DFT results

We ran ωB97M-V//ωB97X-D3(BJ) on the gas-phase dissociation Si(OMe)3(OPh)⁺ → Si(OMe)3⁺ + OPh (remark: not checked against measurements) and found that its dissociation energy at 0 K is 2.72 eV.
We ran ωB97M-V//ωB97X-D3(BJ) on the gas-phase dissociation ZrCp(NMe2)⁺ (rearranged) → Zr(NMe2) + Cp⁺ (remark: not checked against measurements; a ground state's spin is unsure) and found that its dissociation energy at 0 K is 7.52 eV.
When formation of the Cl⁺ fragment ion from gaseous SnCl2I⁺ by neutral loss of SnClI is calculated with ωB97M-V//ωB97X-D3(BJ) (remark: not checked against measurements), the dissociation energy at 0 K is 6.70 eV.
We ran ωB97M-V//ωB97X-D3(BJ) on the gas-phase dissociation BMe2(NH3)⁺ → BMe(NH3) + CH3⁺ (remark: not checked against measurements) and found that its dissociation energy at 0 K is 8.89 eV.
We ran ωB97M-V//ωB97X-D3(BJ) on the gas-phase dissociation Ta(O)Me3⁻ → TaMe3 + O⁻ (remark: not checked against measurements; a ground state's spin is unsure; spin-contaminated) and found that its dissociation energy at 0 K is 7.31 eV.
We ran ωB97M-V//ωB97X-D3(BJ) on formation of the F⁺ fragment ion from gaseous SbFBr2⁺ by neutral loss of SbBr2 (remark: not checked against measurements) and found that its dissociation energy at 0 K is 11.84 eV.
We ran ωB97M-V//ωB97X-D3(BJ) on the Ir(NH2)⁺ + Cl dissociation pathway of isolated IrCl(NH2)⁺ (remark: not checked against measurements) and found that its dissociation energy at 0 K is 3.10 eV.
We ran ωB97M-V//ωB97X-D3(BJ) on the gas-phase dissociation Co(CO)(NO)(PH3)⁺ → Co(CO)(NO)⁺ + PH3 (remark: not checked against measurements; unsure, as CCSD(T) disagrees; spin-contaminated) and found that its dissociation energy at 0 K is 1.56 eV.
When the gas-phase dissociation GeHEt3⁺ → GeHEt2⁺ + C2H5 is calculated with ωB97M-V//ωB97X-D3(BJ) (remark: not checked against measurements), the dissociation energy at 0 K is 1.13 eV.
When bond cleavage in gaseous SnH2Cl⁻ yielding SnH2⁻ and a neutral Cl atom is calculated with ωB97M-V//ωB97X-D3(BJ) (remark: not checked against measurements), the dissociation energy at 0 K is 4.26 eV.
When the gas-phase dissociation ZrMeCl2⁺ → ZrMeCl + Cl⁺ is calculated with ωB97M-V//ωB97X-D3(BJ) (remark: not checked against measurements; a ground state's spin is unsure), the dissociation energy at 0 K is 11.08 eV.
We ran ωB97M-V//ωB97X-D3(BJ) on the gas-phase dissociation TaCl4(OtBu)⁻ → TaCl4 + OtBu⁻ (remark: not checked against measurements) and found that its dissociation energy at 0 K is 4.61 eV.
We ran ωB97M-V//ωB97X-D3(BJ) on bond cleavage in gaseous Si(SiH3)F2⁻ yielding Si(SiH3)F⁻ and a neutral F atom (remark: not checked against measurements) and found that its dissociation energy at 0 K is 6.11 eV.
When the SiClBr⁺ + I dissociation pathway of isolated SiClBrI⁺ is calculated with ωB97M-V//ωB97X-D3(BJ) (remark: not checked against measurements), the dissociation energy at 0 K is 3.18 eV.
When the gas-phase dissociation TiCp(NH2)⁻ → TiCp⁻ + NH2 is calculated with ωB97M-V//ωB97X-D3(BJ) (remark: not checked against measurements; a ground state's spin is unsure; spin-contaminated; more diffuse functions might bind the anion more; the ion is at best metastable), the dissociation energy at 0 K is 3.74 eV.
We ran ωB97M-V//ωB97X-D3(BJ) on the gas-phase dissociation GaMe(nPr)⁺ → Ga(nPr)⁺ + CH3 (remark: not checked against measurements) and found that its dissociation energy at 0 K is 2.99 eV.
We ran ωB97M-V//ωB97X-D3(BJ) on the gas-phase fragmentation [WF3(OH)]⁺ → [WF3]⁺ + OH (remark: not checked against measurements; a ground state's spin is unsure; spin-contaminated) and found that its dissociation energy at 0 K is 4.64 eV.
We ran ωB97M-V//ωB97X-D3(BJ) on the gas-phase dissociation Nb(NEt2)3⁻ → Nb(NEt2)2⁻ + NEt2 (remark: not checked against measurements) and found that its dissociation energy at 0 K is 3.30 eV.
We ran ωB97M-V//ωB97X-D3(BJ) on the gas-phase dissociation SiMe(OMe)⁻ → SiMe + OCH3⁻ (remark: not checked against measurements; more diffuse functions might bind the anion more; the ion is at best metastable) and found that its dissociation energy at 0 K is 3.27 eV.
We ran ωB97M-V//ωB97X-D3(BJ) on the gas-phase dissociation WHCl⁺ → WH + Cl⁺ (remark: not checked against measurements) and found that its dissociation energy at 0 K is 9.25 eV.
We ran ωB97M-V//ωB97X-D3(BJ) on formation of the SnH2⁻ product ion from gas-phase SnH2(OH)⁻ by OH loss (remark: not checked against measurements) and found that its dissociation energy at 0 K is 3.65 eV.
When the gas-phase dissociation GaCl2(NEt2)⁺ → GaCl(NEt2) + Cl⁺ is calculated with ωB97M-V//ωB97X-D3(BJ) (remark: not checked against measurements), the dissociation energy at 0 K is 9.26 eV.
We ran ωB97M-V//ωB97X-D3(BJ) on the gas-phase dissociation GaCl(OEt)⁻ → Ga(OEt) + Cl⁻ (remark: not checked against measurements) and found that its dissociation energy at 0 K is 1.28 eV.
We ran ωB97M-V//ωB97X-D3(BJ) on the SeH⁺ + H dissociation pathway of isolated H2Se⁺ (remark: not checked against measurements) and found that its dissociation energy at 0 K is 3.29 eV.